First-principles data

amorphous Ga-Zn mixed oxide with a molar Ga-to-Zn ratio of 1:5, O atom (neighbours Zn at 1.93 Å (which has 4 O), Zn at 1.97 Å (4 O), Zn at 1.99 Å (4 O), Zn at 2.02 Å (5 O)), defect-free quenched model 7 in its rearranged, lower-energy state, convolved with a 1 eV broadening function, energy axis calibrated on the observed ZnO peak by LAK with a full core hole on r2SCAN geometries (remark: such values missed their lab check; a learned potential made the glass) → onset of the O K-edge absorption (where the cross-section reaches 0.25 Mb) 531.93 eV, centroid of the O K-edge absorption (over 528 to 548 eV) 538.58 eV, peak energy of the O K-edge absorption (1st of 4 peaks) 533.4 eV, peak energy of the O K-edge absorption (2nd of 4 peaks) 535.8 eV, peak energy of the O K-edge absorption (3rd of 4 peaks) 541.1 eV, peak energy of the O K-edge absorption (4th of 4 peaks) 544.8 eV
GaAs (gallium arsenide), Ga–N defect pair (Ga_As–N_As), charge -1, spin 1/2, about C1 symmetry, nucleus: Ga with 4 Ga at 2.38 to 2.50 Å, part of the defect and with the most spin by hybrid DFT (HSE06) (remark: the isotropic part lacks core polarization) → isotropic ⁶⁹Ga hyperfine coupling a -63.0 MHz, axial ⁶⁹Ga hyperfine coupling b (A∥ = a + 2b) 79.0 MHz
NH3* → NH2* + H* on Rh(111) precovered with 3.0 PF3/nm², cell cross-section 1.01 nm^2 by harmonic transition-state theory on r2SCAN+rVV10//rev-vdW-DF2 (remark: the same calculation in rev-vdW-DF2 missed its lab check on clean surfaces' barriers; the slab's lower magnetic state isn't used) → log10 of the forward rate constant in s⁻¹ (200 °C) -1.2, log10 of the forward rate constant in s⁻¹ (300 °C) 1.2, log10 of the forward rate constant in s⁻¹ (400 °C) 2.8, log10 of the backward rate constant in s⁻¹ (300 °C, per site at unit coverages) 2.0
near-interface N dangling bond with mixed back bonds (two Ga, one Al) for Si3N4 on polar-oriented Al0.25Ga0.75N, 0.8 Å into the Al0.25Ga0.75N from interface 2, the N face, (000-1), of Al0.25Ga0.75N against Si3N4, total charge 0, reaction: N-H + H′2 → N-H′ + HH′ by RPBE (remark: one path at one site in one model; more than one step, with one saddle converged; not checked against measurements) → energy of the transition state relative to the neutral passivated site alone and H2 in the gas 2.01 eV
GaSb (gallium antimonide), Li atom occupying a Ga lattice site, at the chemical-potential limit giving the lowest formation energy, Δμ(Li) = -0.98 eV, Δμ(Ga) = -0.42 eV (elemental references) by r2SCAN+rVV10 with HSE06 band edges + a hydrogenic model with r2SCAN's band mass (remark: an unsure finite-size correction; not checked against measurements) → formation energy with Fermi level at valence band top (charge 0) 1.74 eV, formation energy with Fermi level at valence band top (charge -1) 1.75 eV
amorphous InGaZnO_x (In/Ga/Zn molar ratio 1/2/1), In atom (neighbours O at 2.04, 2.12, 2.15, 2.16, 2.21 and 2.61 Å; nearest metal Ga at 3.03 Å; 4.93 Å from the defect) at an O vacancy holding one H (charge 0; as H on metal; the missing O was bonded to 2 Ga and 1 Zn; nearest metals Zn at 1.7 Å, Ga at 1.9 Å, Ga at 1.9 Å, Ga at 3.1 Å and Zn at 3.3 Å) by DFT (r2SCAN) (remark: a learned potential made the glass; it may ionize in a larger cell; this form is never the stable one in HSE06) → net s spin on the atom (in its PAW sphere) 0.008 electrons, net p spin on the atom (in its PAW sphere) 0.003 electrons, net d spin on the atom (in its PAW sphere) 0.001 electrons
clean amorphous HfO2 after replacing O with 2 Cl at 0.8 nm⁻², recoil ejection of Cl from the surface, Cl atom 0.44 Å below the topmost atom, with 2 Cl-Hf bonds to the surface, recoil along the outward surface normal, 1.19 nm² cell, 0 K by PBEsol on r2SCAN geometries (remark: not checked against measurements; a learned potential made the glass) → frozen-atom removal energy (to take neutral Cl far away with every atom frozen) 5.90 eV
(111)-oriented TiN with one NH on every N site of the next growth layer, C atom (bonded to 3 H and C; one of 3 alike) of intact adsorbed AlEt3, 1.08 nm⁻² coverage by r2SCAN ΔSCF on r2SCAN+rVV10 geometries (remark: not checked against measurements; an idealized termination) → initial-state part of the C 1s shift (relative to C bonded to 3 H and C in gaseous AlEt3, after adding the adsorbate-free surface's work function) -1.42 eV
decomposition of SiBrCH3* into SiCH3* and Br* over Si/Ti-terminated TiSi2(131) in the C54 phase (lattice constants ordered a < b < c) by r2SCAN+rVV10//rev-vdW-DF2 (remark: not checked against measurements) → reaction energy (each species adsorbed separately) -1.12 eV
loss of CH3 from adsorbed AlH(CH3)2, giving AlH(CH3)* and CH3*, on Al-terminated Al3Ta(110) already carrying 3.6 N(CH3)2 per nm², cell cross-section 1.4 nm^2 by RPBE//rev-vdW-DF2 (remark: the layer rearranges into a higher form than its reference, and a lower one may exist; any barrier to entering the layer is left out; only an estimate, as no saddle converged) → energy of the transition state relative to the gas-phase reactant 0.37 eV
hydroxyl-terminated α-Al2O3(0001), 15.3 bridging OH per nm², reaction O-H* + O-Zr(NMe2)3* → (O)2Zr(NMe2)2* + HNMe2 (later ligand exchange; following O-H* + Zr(NMe2)4 → O-Zr(NMe2)3* + HNMe2; the grafted Zr is bonded to one O and two OH of the surface), periodic surface cell, 1.37 nm² by RPBE//r2SCAN+rVV10 (remark: r2SCAN+rVV10 missed its lab check on barriers; the path ends above the lowest product, and the step's own rise may be far lower) → overall barrier (largest rise from any state to a later one, desorption included) 0.19 eV
OH-terminated α-cristobalite SiO2(101) with 4.9 single Si-OH groups per nm², band of the O-H stretch of hydrogen-bonded OH bonded to Ge (the higher in wavenumber of 2 such; one mode per cell) at the reacting site after the step Ge-O-H* + Hf(NMe2)4 → Ge-O-Hf(NMe2)3* + HNMe2 (earlier: GeCl4 binds at O-H and loses Cl as HCl, then H2O replaces the grafted group's Cl with OH, releasing HCl (three times)), supercell cross-section 1.6 nm² by r2SCAN+rVV10 (remark: not checked against measurements; the product may have lower forms) → infrared intensity (per cell, field normal to the surface) 27 km/mol
an O dangling bond (backed by one Si) with added H near the interface of SiO2 on Si(001) under 1.5% biaxial compression, 5.4 Å into the amorphous SiO2 from interface 1 by hybrid DFT (HSE06) (remark: one site in one model; a nearby site is lower; a lower state of another sort isn't counted; a lower structure may be missing; this method missed its lab check) → binding energy (positive if bound) relative to interstitial H 5.6 Å into the amorphous SiO2 (Fermi level at the VBM of Si) 3.58 eV, binding energy (positive if bound) relative to interstitial H 5.6 Å into the amorphous SiO2 (Fermi level at mid-gap of Si) 3.58 eV, binding energy (positive if bound) relative to interstitial H 5.6 Å into the amorphous SiO2 (Fermi level at the CBM of Si) 3.58 eV
Ge, Ti in an interstitial position, at the measured lattice, charge +1, spin 3/2, about Td symmetry, nucleus: Ti with 10 Ge at 2.57 to 2.88 Å, part of the defect and with the most spin by PBEsol on HSE06 geometries (remark: transition-metal guests' couplings missed their lab check; much of the isotropic part may be the PAW potential's error; the orbital term is left out, and may be large) → isotropic ⁴⁷Ti hyperfine coupling a 10.5 MHz
unsupported (011) nanosheet comprising 8 cationic layers of orthorhombic Pca21-ZrO2, polarization along c, 1 Cl⁻ adsorbed on the positive surface and 1 H⁺ on the negative surface per 38 Å² cell by PBEsol on r2SCAN+rVV10 geometries (remark: not checked against measurements; the bare film is only metastable) → energy change from the bare film (per pair of charges put on the faces, taking up HCl, negative if favorable) -2.828 eV
the gas-phase addition Nb((CH3)3CN)(N(CH3)2)3 + N2H4 → Nb((CH3)3CNH)(N(CH3)2)3(NH2NH) by ωB97M-V//ωB97X-D3(BJ) (remark: not checked against measurements) → activation enthalpy at 298 K (from separated reactants, singlet path) 70.4 kJ/mol
Fe(110) with one atom added on the surface, reaction Fe* + 2 HCl(g) + 2 CO(g) → FeCl2(CO)2(g) + H2(g) at the added Fe atom (originally bonded to 4 Fe), 1.44 nm^2 surface supercell by r2SCAN+rVV10 (remark: not checked against measurements) → overall reaction energy per atom removed -1.83 eV
wurtzite AlN (P63mc), W on Al's site, charge +2, spin 1/2, about Cs symmetry, nucleus: Al with 4 N at 1.85 to 1.99 Å, 3.05 Å from the atom with the most spin, mean of 2 alike by hybrid DFT (HSE06) (remark: the isotropic part lacks core polarization) → isotropic ²⁷Al hyperfine coupling a 7.60 MHz, axial ²⁷Al hyperfine coupling b (A∥ = a + 2b) 0.68 MHz
aqueous-phase HF2⁻ attack cleaving the B–O linkage of a B(OH)2-OSi(OH)3 cluster representing borosilicate glass, A-type (associative) path, +1 explicit H2O, 1 M etchant by LC-ωPBE-D3(BJ)/SMD//B3LYP-D4 (remark: this method missed its lab check; with so few waters the barrier may be far off) → Gibbs energy barrier at 25 °C (largest rise from the reactants or any minimum reached first) 54.2 kJ/mol, log10 of the Eyring rate per bond in s⁻¹ (25 °C, 1 mol/L of etchant) 3.3
sinoite (Si2N2O), Sc atom occupying a Si lattice site, charge 0, spin 1/2, about C1 symmetry, nucleus: Sc with 1 O at 1.87 Å and 4 N at 1.98 to 2.86 Å, part of the defect, 2.19 Å from the atom with the most spin by DD-PBE0 on HSE06 geometries (remark: not checked against measurements) → quadrupole coupling eQVzz/h of ⁴⁵Sc -53.8 MHz
amorphous La2Si2O7, one H2O molecule, at one cell's lowest site, centred 1.25 Å from the nearest atom of the undisturbed glass, closest contact H to O 1.49 Å, at rest by r2SCAN+rVV10 (remark: a learned potential made the glass; bonds of the glass change; for the intact gas, which may also react with the glass; counted from a lower form of the glass) → harmonic wavenumber of the guest with the glass held still (highest mode) 2770 cm-1, harmonic wavenumber of the guest with the glass held still (2nd highest mode) 2640 cm-1, harmonic wavenumber of the guest with the glass held still (3rd highest mode) 1550 cm-1, harmonic wavenumber of the guest with the glass held still (4th highest mode) 1130 cm-1, harmonic wavenumber of the guest with the glass held still (5th highest mode) 1020 cm-1, harmonic wavenumber of the guest with the glass held still (6th highest mode) 880 cm-1
dimerized Si(100) (2×1) with a monolayer of Cl, one on each dimer atom, C atom (in CH3; bonded to 3 H, and to Si of the surface) of reacted AlMeCl2 (split into AlCl3 (with Cl from the slab, with no bond to the surface) and CH3 (on Si)), 0.85 nm⁻² coverage by HSE06 ΔSCF on r2SCAN+rVV10 geometries (remark: its lab check passed, but had no case like this; other products may be lower) → core-level C 1s binding energy (from the vacuum level of the adsorbate-free surface, calibrated to one measured line) 289.70 eV
dimerized Si0.5Ge0.5(100) (2×1) precovered with one H per dimer atom and loaded with an additional 3.3 HF per nm², recoil ejection of H from the surface, H atom 1.79 Å below the topmost atom, with 1 H-Ge bond to the surface, recoil along the outward surface normal, 1.22 nm² cell, 0 K by r2SCAN molecular dynamics (remark: not checked against measurements) → threshold recoil energy 3.27 eV, ratio of the threshold recoil energy to the frozen-atom removal energy 1.02
α-AlF3(01-12) at its fivefold-coordinated site, ligand transfer F* + AlCl(CH3)2 → Cl* + AlF(CH3)2, which hands Cl to a top Al atom (originally bonded to 5 F; already with 1 Cl in place of as many F), 1.92 nm^2 surface supercell by rev-vdW-DF2//r2SCAN+rVV10 (remark: not checked against measurements; other bonds change too; the ligand ends on another atom) → reaction energy (from the most strongly bound state found to the separated products) 2.50 eV